DFT results

Q: What does r²SCAN+rVV10 give for the (100) surface of LaCu2Si2 in I4/mmm (4.1-Å-thick slab)?
A: The work function is 3.77 eV.